First-principles data

With GGA-PBEsol, we obtain for Pd₃Zn₂Al₂ in #166 a heat of formation of -0.64 eV/atom.